At the HSE06+BSE level, Al2GaBN4 [I-4] (-3% biaxial strain in the (001) plane, other dimensions held) shows a refractive index n at 589 nm with electron-hole interaction of 2.256.

At the HSE06+BSE level, barium zirconium lead oxide (Ba2ZrPbO6) [I4/m] shows a refractive index n at 589 nm with electron-hole interaction of 2.280.